Q: What does rev-vdW-DF2 give for MoNBr2* on the Mo/N-terminated β-Mo2N(001) surface (remark: some starts fell apart, so it may be short-lived)?
A: The q_Bader(ads) is -0.89 e, the work-function difference between the surface with and without the adsorbate, one adsorbate per 1.08 nm² is 0.26 eV and the maximum harmonic vibrational wavenumber of the adsorbate is 874 1/cm.

Task: estimate the r2SCAN+SOC result for tetragonal Ni2 Sb2 Sr1 in I4/mmm (cell and coordinates from the r²SCAN meta-GGA).
Answer: ρ₀λ product along a (constant mean free path approximation) 15.6 ×10⁻¹⁶ Ω m², ρ₀λ product along c (constant mean free path approximation) 12.9 ×10⁻¹⁶ Ω m² and resistivity × mean free path (constant MFP, based on direction-averaged conductivity) 14.6 ×10⁻¹⁶ Ω m²

Q: What does HSE06 at r2SCAN's lattice give for Ti on Hf's site next to interstitial H in HfZrO4 in Pc (polar orthorhombic phase, Hf and Zr in alternate (001) planes, charge +1, C1 symmetry, local vibrational mode: the highest of 2, mainly a stretch of O-H)?
A: The harmonic vibrational frequency is 3694 1/cm.

Task: estimate the r2SCAN + harmonic transition-state theory result for O diffusing interstitially in trigonal Al3 Ni2 in P-3m1 (in the (001) plane, along the fastest direction, H2O and H2 at 1 bar each, hypothetical dilute solid solution with no compound phases) (remark: not checked against measurements; a lower path may have been missed; reaching this path from the most stable site may cost more; beyond the dilute limit, so only a formal value).
Answer: log10 permeability in atoms/(m·s) at 100 °C 11.7, log10 permeability in atoms/(m·s) at 400 °C 15.3 and log10 permeability in atoms/(m·s) at 800 °C 17.2